Calculated properties

PBEsol gives MgMnO$_8$W$_2$ (P2, monoclinic) (up-up-down spin configuration) a magnetization M of 0.14 Bohr magnetons per atom.